## beta-silicon nitride, Si on the N site (Si_N), charge -1, on the N site with 3 Si at 1.73 to 1.74 Å
r²SCAN results
remark: such values missed their lab check
initial-state N 1s binding-energy shift from the perfect crystal (mean over 2 atoms 2.9 Å from the defect's centre, the lower in value of 2 sorts there): -0.90 eV
initial-state N 1s binding-energy shift from the perfect crystal (mean over 2 atoms 2.9 Å from the defect's centre, the higher in value of 2 sorts there): -0.69 eV
initial-state N 1s binding-energy shift from the perfect crystal (mean over 2 atoms 3.0 Å from the defect's centre): -0.56 eV
initial-state N 1s binding-energy shift from the perfect crystal (mean over 3 atoms 3.2 Å from the defect's centre): -0.43 eV
initial-state N 1s binding-energy shift from the perfect crystal (one atom 3.7 Å from the defect's centre): -0.27 eV

## gallium nitride (GaN), As substitutional on N paired with a F substitutional on N (As_N–F_N), charge 0
r²SCAN results
remark: such values missed their lab check
initial-state N 1s binding-energy shift from the perfect crystal (mean over 2 atoms 4.4 Å from the defect's centre, the lower in value of 2 sorts there): -0.27 eV
initial-state N 1s binding-energy shift from the perfect crystal (one atom 4.4 Å from the defect's centre, the higher in value of 2 sorts there): 0.12 eV